DFT results

When Cd1 O6 Sn2 Zn1 [R3, #146] is calculated with DFT (PBE) (remark: doubtful: it includes the strain energy of another functional's geometry), the ΔH_mix relative to CdSnO3 (R-3) and ZnSnO3 (R-3) is 11.75 meV/atom.